DFT results

[r2SCAN] barium strontium tantalum oxide Ba3SrTa2O9 (space group P6_3/m), neutral Vac_Ba defect (12-fold site), 30-atom cell (remark: doubtful: the moment doesn't fit the electron count, so bands are partly filled on this k-mesh): total spin moment ms of the cell = 1.751 μ_B, maximum site-projected spin moment = 0.455 μ_B
[r2SCAN+rVV10] intermetallic Ni2AgCuIn8 (space group P422), (110) facet, 4.6 Å film: vacuum work function = 4.35 eV